Calculated properties

According to SCC-DFTB (tight binding), Si (R-3m) (under -2.4% of biaxial strain in the (111) plane) has a calculated maximum gap around the Fermi energy of 1.405 eV and a calculated electronic gap between occupied and empty levels of 1.405 eV. Experiment gives unstrained Si (phase not stated) a band gap of 1.12 eV (298 K, indirect, bulk).

According to LDA, a sheet of orthorhombic silicon phosphide (1-layer) (remark: doubtful: it includes the strain energy of another functional's geometry) has a ΔHf of -0.10 eV/atom.

At the PBE level, the (100) surface of tetragonal tungsten(VI) oxide (#130) (film thickness 5.3 Å) shows an electron affinity (EA) of 5.70 eV. Experimentally, WO3 (P21/c) has an electron affinity of 6.4 eV.

According to PBEsol, monoclinic cobalt hafnium zirconium silicide (Co4HfZrSi4) (#12) has an average DOS within approximately ±0.2 eV of the Fermi level of 0.511 states/eV per atom.

According to PBE+SOC, a neutral missing iridium atom (V_Ir) in tetragonal intermetallic IrCuAl4 (#97) (periodic cell with 24 atoms) has an average DOS within approximately ±0.4 eV of the Fermi level of 0.401 states/eV per atom.

At the WC level, the (001) surface of rock-salt MnO (Fm-3m) (17.4 Å film) (remark: not the ground state) shows a total magnetic moment per atom of 2.28 μ_B/atom.

At the LDA level, the (110) surface of CsCl-type MgAu (film thickness 11.5 Å) shows a surface energy σ of 1.29 J m⁻².

According to PW91, a (10-10) film of PdTe2 (about 11 Å thick, with S for the outermost Te) has an average DOS within approximately ±0.2 eV of the Fermi level of 0.420 states/eV per atom.

At the PBE level, monoclinic Sb2BiBrI2 (#4) shows a length of lattice vector a of 4.446 Å, a lattice parameter b of 9.982 Å, a lattice parameter c of 10.35 Å, a crystal density of 5.685 g/cc, an average nearest-neighbor distance of 3.021 Å and a conventional-cell β of 90.01 deg.

According to PBE, the (100) surface of monoclinic cobalt nickel boride (CoNiB2) (#11) (film thickness 3.7 Å) (remark: doubtful: it includes the strain energy of another functional's geometry) has a surface energy σ of 2.71 J m⁻².

According to PBEsol, the (11-20) surface of LiInTe2 (P3m1) (9.0 Å film) has an average nearest-neighbor distance of 2.702 Å, a slab thickness between the outermost nuclei of 7.785 Å and a shortest nearest-neighbor distance of 2.624 Å.

According to RPBE, Hf substituting for Ti in a sheet of TiSe2 (1 in 12) has a valence band maximum below the vacuum level of 5.25 eV.